Calculated properties

RhPd2Zn3 [P4/mmm], no spin by r2SCAN -> density 10.36 g/cm³, cohesive energy 3.59 eV/atom, states at Fermi level 0.21 per eV per atom
CsTaS₃ [Cmc2₁] by PBE -> density 4.54 g/cm³, energy above competing phases -31 meV/atom, cohesive energy 4.78 eV/atom
Na₂ZnSe₂ [Ibam] by r2SCAN+rVV10 -> density 3.87 g/cm³, cohesive energy 2.97 eV/atom
Zr₂O₃Se [P3̄m1] by r2SCAN -> density 5.81 g/cm³, cohesive energy 6.88 eV/atom
Be₂BC [P3̄m1], ISPIN = 1 by PBE -> density 2.58 g/cm³, cohesive energy 5.32 eV/atom, states at Fermi level 0.01 per eV per atom
Lu2SCl4 [P-1] by PBE -> density 4.48 g/cm³, energy above competing phases 86 meV/atom, cohesive energy 4.59 eV/atom
RbBrO3 [R3m] by r2SCAN -> density 3.94 g/cm³, cohesive energy 2.80 eV/atom
Ag2CO3 [C2/m] by optB86b-vdW -> density 6.01 g/cm³, energy above competing phases 8 meV/atom [observed: Ag2CO3 (P21/m): density = 6.077 g/cm³ (given as specific gravity)]
Na₂B₄O₆(C₂O₄) [Pm] by r2SCAN -> density 1.66 g/cm³, cohesive energy 6.01 eV/atom
SrMnIrO₆ [P3̄1c] by r2SCAN -> density 5.99 g/cm³, energy above competing phases -20 meV/atom, cohesive energy 5.04 eV/atom
NiReCl₆ [Fdd2] by r2SCAN+rVV10 -> density 4.21 g/cm³, cohesive energy 3.61 eV/atom
NaCd₂Sb₅O₁₄ [C2] by r2SCAN -> density 6.47 g/cm³, cohesive energy 4.08 eV/atom
KNb(AsO₄)₂ [C2/c] by r2SCAN+rVV10 -> density 3.67 g/cm³, energy above competing phases 16 meV/atom, cohesive energy 5.01 eV/atom
LiNiCuAl [F4̄3m] by r2SCAN -> density 5.52 g/cm³, cohesive energy 3.70 eV/atom, states at Fermi level 0.38 per eV per atom
Cs₂BaHgCl₆ [Fm3̄m] by r2SCAN+rVV10 -> density 3.88 g/cm³, energy above competing phases 74 meV/atom, cohesive energy 3.30 eV/atom
Tl3AuSe2 [R-3c] by r2SCAN+rVV10 -> density 8.58 g/cm³, cohesive energy 3.00 eV/atom
rubidium tribromide [R3̄m] by r2SCAN+rVV10 -> density 4.05 g/cm³, energy above competing phases 31 meV/atom, cohesive energy 2.35 eV/atom
cadmium(II) telluride [I4/m] by PBE -> density 4.62 g/cm³, energy above competing phases 91 meV/atom, cohesive energy 1.95 eV/atom [observed: CdTe (F-43m): density = 5.86 g/cm³ (300 K), cohesive energy = 2.1 eV per atom]
BaVO₃ [P6₃/mmc] by r2SCAN -> density 6.05 g/cm³, energy above competing phases 55 meV/atom, cohesive energy 6.02 eV/atom, states at Fermi level 0.24 per eV per atom
Mn₄FeAl₈ [Immm] by r2SCAN -> density 4.57 g/cm³, energy above competing phases 43 meV/atom, cohesive energy 3.80 eV/atom, states at Fermi level 0.35 per eV per atom
TmMn6Ga6 [Amm2] by r2SCAN -> density 7.45 g/cm³, states at Fermi level 0.297 per eV per atom
Mn₂PN₃ [P3₁] by r2SCAN+rVV10 -> density 4.71 g/cm³, energy above competing phases 19 meV/atom, cohesive energy 4.85 eV/atom
K₂NiAs₂ [Cmcm] by r2SCAN -> density 3.61 g/cm³, energy above competing phases -26 meV/atom, cohesive energy 2.95 eV/atom
BaCuB2O5 [Pmmm] by r2SCAN -> density 4.21 g/cm³, energy above competing phases 69 meV/atom, cohesive energy 5.96 eV/atom